Calculated properties

| formula | symmetry | functional | remark | result |
|---|---|---|---|---|
| EuMgPt | Pnma, orthorhombic | r2SCAN meta-GGA | - | largest atomic moment 6.78 μB; magnetisation 1.21 T; size of the spin polarisation at Fermi level 49 %; lead of parallel spins over the best other order 6 meV per magnetic atom |
| IrCu | P$\bar{6}$m2, hexagonal | r2SCAN meta-GGA | - | largest atomic moment 0.44 μB; magnetisation 0.23 T; size of the spin polarisation at Fermi level 17 %; lead of parallel spins over the best other order 4 meV per magnetic atom |
| MnGeO$_{4}$ | I4$_{1}$md, tetragonal | r2SCAN meta-GGA | - | largest atomic moment 2.44 μB; magnetisation 0.00 T; lead of parallel spins over the best other order -26 meV per magnetic atom |
| manganese(II) carbodiimide | Pnma, orthorhombic | r2SCAN+rVV10 | - | largest atomic moment 4.17 μB; magnetisation 0.00 T; lead of parallel spins over the best other order -67 meV per magnetic atom |
| MnCrGeO$_{6}$ | Pm, monoclinic | r2SCAN+U | the magnetic order is undecided | largest atomic moment 2.63 μB; magnetisation 0.00 T; size of the spin polarisation at Fermi level 0.0 %; lead of parallel spins over the best other order -1 meV per magnetic atom |
| Mn$_{2}$CrCl$_{6}$ | Pnnm, orthorhombic | r2SCAN meta-GGA | - | largest atomic moment 4.38 μB; magnetisation 0.00 T; lead of parallel spins over the best other order -41 meV per magnetic atom |
| Rb3Mo2NBr6 | I4/mmm | r2SCAN+U+rVV10 | the magnetic order is undecided | largest atomic moment 1.55 μB; magnetisation 0.18 T; size of the spin polarisation at Fermi level 100 %; lead of parallel spins over the best other order 0.0 meV per magnetic atom |
| Mn$_{4}$AsCl$_{5}$ | C2/m, monoclinic | r2SCAN+U+rVV10 | - | largest atomic moment 4.46 μB; magnetisation 0.00 T; lead of parallel spins over the best other order -47 meV per magnetic atom |
| LiMn$_{2}$P$_{2}$ | I4/mmm, tetragonal | r2SCAN meta-GGA | - | largest atomic moment 3.25 μB; magnetisation 0.00 T; size of the spin polarisation at Fermi level 0.0 %; lead of parallel spins over the best other order -53 meV per magnetic atom |
| LiMnFeF$_{6}$ | P321, trigonal | r2SCAN+U | - | largest atomic moment 4.21 μB; magnetisation 0.00 T; lead of parallel spins over the best other order -54 meV per magnetic atom |
| GdScSi | I4/mmm, tetragonal | DFT (PBE) | - | largest atomic moment 7.20 μB; magnetisation 1.32 T; size of the spin polarisation at Fermi level 27 %; lead of parallel spins over the best other order 23 meV per magnetic atom |
| CaMnO$_{2}$ | P2$_{1}$/m, monoclinic | r2SCAN+U | - | largest atomic moment 4.29 μB; magnetisation 0.00 T; lead of parallel spins over the best other order -15 meV per magnetic atom |
| Na4MnOF4 | R3m | r2SCAN meta-GGA | - | largest atomic moment 3.88 μB; magnetisation 0.00 T; lead of parallel spins over the best other order -224 meV per magnetic atom |
| KMoF$_{4}$ | P4/mbm, tetragonal | r2SCAN meta-GGA | - | largest atomic moment 1.66 μB; magnetisation 0.00 T; lead of parallel spins over the best other order -29 meV per magnetic atom |
| RbMn$_{4}$As$_{3}$ | P4/mmm, tetragonal | r2SCAN+rVV10 | - | largest atomic moment 3.94 μB; magnetisation 0.00 T; lead of parallel spins over the best other order -392 meV per magnetic atom |
| Sr$_{3}$BiMn$_{3}$N$_{3}$ | Fmmm, orthorhombic | r2SCAN meta-GGA | - | largest atomic moment 3.36 μB; magnetisation 0.00 T |
| copper iron diselenide | P$\bar{4}$2m, tetragonal | r2SCAN meta-GGA | - | largest atomic moment 3.29 μB; magnetisation 0.00 T; lead of parallel spins over the best other order -374.5 meV per magnetic atom |
| CuSbF$_{7}$ | Imma, orthorhombic | r2SCAN meta-GGA | - | largest atomic moment 0.75 μB; magnetisation 0.00 T; lead of parallel spins over the best other order -37 meV per magnetic atom |
| SrInCrO$_{4}$ | Pnma, orthorhombic | r2SCAN meta-GGA | the magnetic order is undecided | largest atomic moment 2.45 μB; magnetisation 0.41 T; lead of parallel spins over the best other order 0.0 meV per magnetic atom |
| A15 V$_{3}$Al | - | r2SCAN meta-GGA | - | largest atomic moment 1.17 μB; magnetisation 0.00 T; size of the spin polarisation at Fermi level 0.0 %; lead of parallel spins over the best other order -15 meV per magnetic atom |
| Ba$_{2}$BiCuO$_{6}$ | Fm$\bar{3}$m, cubic | r2SCAN meta-GGA | - | largest atomic moment 0.68 μB; magnetisation 0.00 T; size of the spin polarisation at Fermi level 0.0 %; lead of parallel spins over the best other order -55 meV per magnetic atom |
| LuCoH$_{3}$ | Cmcm, orthorhombic | r2SCAN meta-GGA | - | largest atomic moment 0.98 μB; magnetisation 0.00 T; lead of parallel spins over the best other order -108 meV per magnetic atom |
| NaUO$_{2}$Cl$_{2}$ | Amm2, orthorhombic | r2SCAN meta-GGA | - | largest atomic moment 0.90 μB; magnetisation 0.00 T; lead of parallel spins over the best other order -16 meV per magnetic atom |
| ZrWCo$_{4}$Ga$_{2}$ | R$\bar{3}$m, rhombohedral | r2SCAN meta-GGA | - | largest atomic moment 1.19 μB; magnetisation 0.44 T; size of the spin polarisation at Fermi level 100 %; lead of parallel spins over the best other order 113 meV per magnetic atom |
| K$_{2}$MnFeF$_{6}$ | Immm, orthorhombic | r2SCAN+U | - | largest atomic moment 4.22 μB; magnetisation 0.08 T; lead of parallel spins over the best other order -38 meV per magnetic atom |
| Ba2NiCoO6 | C2/m | r2SCAN+U | - | largest atomic moment 0.94 μB; magnetisation 0.00 T; lead of parallel spins over the best other order -1 meV per magnetic atom |
| FeVO(PO4) | C2/c | r2SCAN+U | - | largest atomic moment 3.56 μB; magnetisation 0.26 T |
| La$_{2}$MgCoO$_{6}$ | R$\bar{3}$, rhombohedral | r2SCAN+U | - | largest atomic moment 0.97 μB; magnetisation 0.00 T; lead of parallel spins over the best other order -1 meV per magnetic atom |
| CrWCl$_{6}$ | P$\bar{3}$1m, trigonal | r2SCAN+U | - | largest atomic moment 2.67 μB; magnetisation 0.00 T |
| molybdenum(III) bromide | R$\bar{3}$, rhombohedral | r2SCAN meta-GGA | - | largest atomic moment 2.15 μB; magnetisation 0.00 T; lead of parallel spins over the best other order -25.3 meV per magnetic atom |
| RbMnCl$_{4}$ | R$\bar{3}$, rhombohedral | r2SCAN meta-GGA | - | largest atomic moment 3.62 μB; magnetisation 0.28 T; lead of parallel spins over the best other order 59 meV per magnetic atom |
| MnVBr$_{6}$ | R$\bar{3}$, rhombohedral | r2SCAN+U+rVV10 | - | largest atomic moment 4.49 μB; magnetisation 0.34 T; size of the spin polarisation at Fermi level 100 %; lead of parallel spins over the best other order 8 meV per magnetic atom |